Task: estimate the G0W0@ωB97X-D3(BJ)//ωB97X-D3(BJ) result for gaseous ZrF2(OH) (name: difluoro(hydroxo)zirconium) (remark: not checked against measurements).
Answer: binding energy of the occupied level numbered 1 from the HOMO, degenerate sets counted once 7.4 eV, binding energy of the occupied level numbered 2 from the HOMO, degenerate sets counted once 12.7 eV, binding energy of the occupied level numbered 3 from the HOMO, degenerate sets counted once 14.5 eV, binding energy of the occupied level numbered 4 from the HOMO, degenerate sets counted once 14.8 eV, binding energy of the occupied level numbered 5 from the HOMO, degenerate sets counted once 15.4 eV and binding energy of the occupied level numbered 6 from the HOMO, degenerate sets counted once 17.5 eV

Task: estimate the G0W0@ωB97X-D3(BJ)//ωB97X-D3(BJ) result for gaseous GaH2Me (name: dihydrido(methyl)gallium).
Answer: binding energy of the occupied level numbered 1 from the HOMO, degenerate sets counted once 10.6 eV

Task: estimate the G0W0@ωB97X-D3(BJ)//ωB97X-D3(BJ) result for gaseous InH2I (name: dihydridoiodoindium).
Answer: binding energy of the occupied level numbered 1 from the HOMO, degenerate sets counted once 9.5 eV

Task: estimate the G0W0@ωB97X-D3(BJ)//ωB97X-D3(BJ) result for gaseous ZrH3(SH) (name: trihydrido(sulfanyl)zirconium) (remark: not checked against measurements).
Answer: binding energy of the occupied level numbered 1 from the HOMO, degenerate sets counted once 10.5 eV, binding energy of the occupied level numbered 2 from the HOMO, degenerate sets counted once 11.0 eV, binding energy of the occupied level numbered 3 from the HOMO, degenerate sets counted once 11.2 eV, binding energy of the occupied level numbered 4 from the HOMO, degenerate sets counted once 11.8 eV, binding energy of the occupied level numbered 5 from the HOMO, degenerate sets counted once 14.4 eV and binding energy of the occupied level numbered 6 from the HOMO, degenerate sets counted once 22.3 eV